Calculated properties

Within r2SCAN, As₃SiTi₄ (P6̄m2, #187) is found to have a shear modulus G of 73 GPa and an elastic modulus (E) of 183 GPa.